Simulation summary

MoPtS₄ (No. 187), +1.6% [11-20] uniaxial strain, lateral dimensions fixed by PBE+D3(BJ) -> mean distance to the nearest neighbour 2.418 Å, shortest distance from S to its first shell of neighbours 2.413 Å, longest distance from S to its first shell of neighbours 2.434 Å